Computed values

Task: estimate the r²SCAN result for Mn4MoN5 (P63/mmc, hexagonal).
Answer: volumetric mass density 6.75 g cm⁻³, E_hull (compound itself excluded from the hull) 8 meV atom⁻¹, cohesive energy of the solid 4.85 eV atom⁻¹ and total DOS at the Fermi energy 0.24 per eV per atom

Q: What does r2SCAN+rVV10 give for ZnBe2O3 (Imm2, orthorhombic)?
A: The volume is 8 Å3/atom.

Q: What does r²SCAN give for MnNiGe (P-62m, hexagonal)?
A: The volumetric mass density is 7.79 g cm⁻³, the E_hull (compound itself excluded from the hull) is -77 meV atom⁻¹, the cohesive energy of the solid is 4.25 eV atom⁻¹ and the total DOS at the Fermi energy is 0.47 per eV per atom.

Q: What does r2SCAN+U+rVV10 give for YCu3O6 (C2/m, monoclinic)?
A: The incompressibility is 129 GPa.

Q: What does r²SCAN give for the (001) surface of Na15AuMo8O32 (C2/m) (another cut)?
A: The surface formation energy is 0.6 J m-2.

Task: estimate the r²SCAN result for CaCd2ZnS4 (Pc).
Answer: total magnetic moment per atom 0.0 Bohr magnetons per atom

Task: estimate the r2SCAN+rVV10 result for VO2(OH)·H2O (Pc).
Answer: volumetric mass density 2.95 g cm⁻³, E_hull (compound itself excluded from the hull) 29 meV atom⁻¹ and cohesive energy of the solid 4.59 eV atom⁻¹
As measured, V2O5(H2O)3 (navajoite) has a density of 2.56 g/cm³.

Task: estimate the r2SCAN+rVV10 result for BaYAgS3 (Cmcm).
Answer: incompressibility 58 GPa

Task: estimate the r2SCAN+rVV10 result for Mg2Zn16P6Se9 (F222, orthorhombic).
Answer: volumetric mass density 4.88 g cm⁻³ and cohesive energy of the solid 2.91 eV atom⁻¹

Q: What does r²SCAN give for CoGa(BO3)2 (R-3, rhombohedral)?
A: The incompressibility is 227 GPa.

Task: estimate the r²SCAN result for Ba9Ge4O (I4/m).
Answer: incompressibility 27 GPa

Q: What does r2SCAN+rVV10 give for ReSeS (P-1)?
A: The volumetric mass density is 8.34 g cm⁻³, the E_hull (compound itself excluded from the hull) is -2 meV atom⁻¹ and the cohesive energy of the solid is 5.16 eV atom⁻¹.

Task: estimate the r²SCAN result for Ti2OsAl (Pmma).
Answer: volumetric mass density 8.58 g cm⁻³ and total DOS at the Fermi energy 0.604 per eV per atom

Task: estimate the r2SCAN+rVV10 result for the (110) surface of zinc-blende BP (F-43m) (atoms: as cut).
Answer: ionization energy (IE) calculated with a semilocal XC functional 5.64 eV and E_vac − E_CBM (semilocal DFT) 4.27 eV

Q: What does r²SCAN give for Au2GaGe3As (Fmm2, orthorhombic)?
A: The total magnetic moment per atom is 0.0 Bohr magnetons per atom.

Q: What does r2SCAN+rVV10 give for SrP3 (C2/m, monoclinic)?
A: The volume is 22 Å3/atom.

Task: estimate the r²SCAN result for Y8(CN2)3N6(101) surface (P21/m, monoclinic).
Answer: r2SCAN molecular adsorption energy of CH4 -0.20 eV

Task: estimate the r2SCAN+U result for Na15W4O20 (P-1).
Answer: modulus of elasticity in shear 41 GPa and Young's modulus (Y) 102 GPa

Task: estimate the r²SCAN result for NaBC7 (Pmm2).
Answer: modulus of elasticity in shear 82 GPa and Young's modulus (Y) 200 GPa

Q: What does r²SCAN give for Sc3Hf6Ti3AsTe23 (P3, trigonal)?
A: The incompressibility is 24 GPa.

Task: estimate the r²SCAN result for Th5Si4 (P6/mmm, hexagonal).
Answer: formation enthalpy -0.7 eV atom⁻¹

Task: estimate the r²SCAN result for La6Rh5(001) surface (Pnnm, orthorhombic).
Answer: work function 2.4 eV

Q: What does HSE06 give for β-GaO(OH)?
A: The calculated band gap is 5.2 eV.
In experiments on GaO(OH) (α, orthorhombic, Pnma), the optical gap is 5.27 eV (direct allowed, sol-gel film on quartz annealed at 300 C, UV-VIS absorption).

Q: What does r2SCAN, against HSE06's band edges give for H at an interstitial site in Ca2Ta2O7 (P21, monoclinic)?
A: The donor transition level below the conduction band minimum is 0.81 eV, the acceptor energy level EA measured from the top of the valence band is 4.10 eV, the trap depth of the deepest defect level, relative to the nearest band edge is 0.81 eV and the formation energy of H_i⁺ at the VBM relative to H2 gas is -2.43 eV.